## post-reaction complex of the silylation InF3 + SiHCl3 → In(SiCl3)F2 + HF in the gas phase, singlet
ωB97X-D3(BJ) results
In–F distance (bond broken in the reaction): 2.34 Å
In–F Mayer BO (bond cleaved in the reaction): 0.28
H–Si distance (bond broken in the reaction): 4.13 Å
H–Si Mayer BO (bond cleaved in the reaction): 0.00
In–Si separation for the bond created by the reaction: 2.50 Å
Mayer bond order of the In–Si bond formed in the reaction: 0.90